Computed values

HCl* dissociation to Cl* and H* on the Si-terminated TaSi₂(101̄2) surface | harmonic transition-state theory on r2SCAN+rVV10//rev-vdW-DF2 (remark: the same calculation in rev-vdW-DF2 missed its lab check on barriers) | log10 k_fwd (s⁻¹) at 200 °C 11.2 | log10 k_fwd (s⁻¹) at 300 °C 11.3 | log10 k_fwd (s⁻¹) at 400 °C 11.3 | log10 of the reverse rate constant in s⁻¹ at 300 °C, per site at unit coverages -1.6 | log10 of the reactive sticking coefficient at 300 °C -0.8
oxygen interstitial (O_i) in amorphous InGaZnO₄, site with a peroxide configuration at q = 0, O–Ga = 1.88 Å and O–Zn = 2.07 Å on one O, O–Zn = 2.00 and 2.22 Å on the other, E_F at the CBM, referenced to ½O₂ | HSE06 (remark: a learned potential made the glass; not checked against measurements, and a related check on crystals missed; a single hole may be bound too weakly; one site in one model) | ΔE_f (charge -1) 0.56 eV